DFT results

When the point defect Ba_Si in Si2CN4 (space group Aea2) is calculated with DD-RSH-CAM (remark: this charge state isn't settled), the distance from the Ba atom to its nearest neighbour, N (charge +2) is 2.58 Å, the displacement of the Ba atom from the lattice site (charge +2) is 1.65 Å, the distance from the Ba atom to its nearest neighbour, N (charge +1) is 2.59 Å, the displacement of the Ba atom from the lattice site (charge +1) is 1.54 Å, the distance from the Ba atom to its nearest neighbour, N (charge 0) is 2.66 Å and the displacement of the Ba atom from the lattice site (charge 0) is 1.64 Å.